Computed values

| compound | symmetry | system | theory | result |
|---|---|---|---|---|
| bixbyite In2O3 | Ia-3 | Mg on In's site, C2-symmetric In site, charge -1 | PBEsol | d(Mg–O) for the 2 closest O atoms 2.09 Å; stretching force constant between magnesium and each of its 2 nearest oxygen atoms 2.0 eV/Å²; Mg–O distance (3rd to 4th nearest O atoms) 2.18 Å; radial force constant per pair for the 3rd to 4th shortest Mg–O distances 0.4 eV/Å²; interatomic distance r between Mg and its 5th–6th closest O atoms 2.20 Å; bond-stretching force constant k between Mg and its 5th through 6th closest O atoms 0.3 eV/Å² |
| cassiterite (SnO2) | - | substitutional Mg impurity at the Sn site, charge state -2 | PBEsol | d(Mg–O) for the 2 closest O atoms 2.08 Å; stretching force constant between magnesium and each of its 2 nearest oxygen atoms 2.4 eV/Å²; Mg–O distance (3rd to 6th nearest O atoms) 2.09 Å; radial force constant per pair for the 3rd to 6th shortest Mg–O distances 2.1 eV/Å² |